| Crystal | Symmetry | System | Method | Remark | Result |
|---|---|---|---|---|---|
| NH₃ at the OH-terminated 4H-SiC(0001) surface, one OH per topmost Si | - | 1.02 intact molecules per nm² | HSE06-D3//r²SCAN+rVV10 | not checked against measurements; an idealized termination | adsorption energy, negative when adsorption is favourable -0.45 eV |
| hydroxylated monoclinic HfO₂(1̄11) with 2.3 terminal and 2.3 bridging OH per nm², after adsorption of 6.1 HCl per nm² | - | lateral cell area of 1.31 nm² | r²SCAN+rVV10 | - | initial mean Bader charge of surface O later bonded to 1 added H -1.31 e; mean atoms-in-molecules (AIM) Bader charge after the modification for surface O having 1 added H in its coordination shell -1.31 e; initial mean bond distance to back-bonded Hf neighbors, intact bonds, for surface O that takes up 1 added H 2.152 Å; mean O–Hf back-bond length after modification, intact back bonds of surface O bonded to 1 added H 2.246 Å |
| AlH(NH₂)⁻ formation by electron attachment to gas-phase AlH₂(NH₂) with loss of a neutral hydrogen atom | - | - | PBE0-D3(BJ)//ωB97X-D3(BJ) | not checked against measurements | thermodynamic threshold (T = 0 K) 2.57 eV |
| gaseous ZnMe(hmds) | - | name: (bis(trimethylsilyl)amido)(methyl)zinc | binary-encounter-Bethe (BEB) theory on Hartree-Fock orbitals with an ωB97M-V threshold | not checked against measurements | maximum total EI cross section 30.9 Å²; electron ionization (EI) cross-section peak energy 74 eV |
| reaction chain-C6* → CCCC* + C2* on Si-terminated C54-TiSi2(111) | - | chain-C6: a chain of bare carbon atoms | harmonic transition-state theory on rev-vdW-DF2 | this method missed its lab check on barriers; the surface itself rearranges | log10(k1/s⁻¹), forward step, T = 200 °C 3.4; log10(k1/s⁻¹), forward step, T = 300 °C 5.2; log10(k1/s⁻¹), forward step, T = 400 °C 6.4; log10(k_rev/s⁻¹) at 300 °C, per site at unit coverages 9.9 |
| a 2-atom Ag cluster on a free monolayer of MoS2, with one top S in 16 missing | - | unreacted with the surface | r²SCAN+rVV10 | this method missed its lab check; only one of the forms has an atom in the vacancy; a much lower form may have been missed; the flat form isn't level | energy of the heaped or upright form less the flat-lying form 1.25 eV |
| α-cristobalite SiO₂(101) at a single-silanol coverage of 4.9 groups/nm² | - | etch step (*O)3Si(CF3) + HCl(g) → (*O)3SiCl + CHF3(g) (HCl replacing CF3), periodic slab with a lateral area of 1.63 nm² | r²SCAN+rVV10 | - | position of the slab's highest filled level prior to reaction, with the vacuum level set to zero -8.40 eV; vacuum-referenced lowest unoccupied eigenvalue of the slab prior to the step -1.65 eV; Δμ⊥ per cell (initial surface → TS, outward positive) -0.13 e Å |
| non-defective In–O linkage near the a-SiO₂/a-InGaZnO₄ heterointerface (model 2) | - | 0.4 Å into the amorphous SiO2 from interface 1, total charge 0, reaction: among the atoms of In-O + HCl, a step that breaks In-O, In-O and In-O and forms In-O, In-O, In-Cl and Zn-O | HSE06 | one path at one site in one model; an end point may not be fully relaxed; may include a change elsewhere in the stack; not checked against measurements | energy change from the isolated neutral site and gaseous HCl to the initial state 1.08 eV |
| low-density non-crystalline InGaZnO₄ (mass density 5.53 g/cm³) | - | In atom (bonded to 5 O; 3.38 Å from the defect) at interstitial H (charge -1; as H on metal; nearest metals Zn at 1.6 Å, Zn at 1.7 Å, In at 3.2 Å, In at 3.4 Å and Zn at 3.4 Å) | r2SCAN | such values missed their lab check, which had only other elements; a learned potential made the glass; usually not the lowest form at this charge | QCC C_Q for In-115 295 MHz; quadrupolar asymmetry 0.82 |
| Ta_5 on bare β-Mo₂N-type tetragonal W₂N(001) | - | energetically preferred flat adsorption geometry | PBEsol | the surface is metastable, as it has a lower form | shortest Ta-Ta bond length in the cluster 2.68 Å; min. distance to a surface nitrogen atom 2.01 Å; Bader charge transfer from the cluster to the support (positive when the cluster loses electrons) 1.66 e; total Hirshfeld spin moment of the cluster 0.0 μ_B; E_adh (vs. isolated cluster at its as-adsorbed geometry, positive if bound) 23.33 eV |
| amorphous Si3N4 with 4.3 NH2 and 4.3 NH per nm², carrying the product of Ru(dmbd)(CO)3 → Ru(dmbd)(CO)2* + CO | - | H2 adsorbed, lateral cell area: 1.16 nm² | rev-vdW-DF2//r²SCAN+rVV10 | not checked against measurements; one patch of a glass that a learned potential made; the slab has a lower form | adsorption energy for molecular (undissociated) adsorption, negative if favorable -0.08 eV |
| wurtzite gallium nitride | #186 | complex of a gallium-site vacancy and boron replacing gallium, charge 0, spin 3/2, about C1 symmetry, nucleus: Ga with 4 N at 1.92 to 1.99 Å, 3.62 Å from the atom with the most spin | PBEsol on HSE06 geometries | the isotropic part lacks core polarization | ⁶⁹Ga isotropic hyperfine coupling -28.6 MHz; anisotropic part (A∥ − a_iso)/2 of the ⁶⁹Ga hyperfine interaction 0.16 MHz |